Simulation summary

| crystal | symmetry | system | functional | result |
|---|---|---|---|---|
| Mg(OH)2·H2O | P1 | - | rev-vdW-DF2 | magnetization M 0.00 μ_B/atom |
| InHg₂AgTe₄ | I4̄2m, tetragonal | start: HSE06 | GW (G0W0 from HSE06) | calculated band gap 0.59 eV |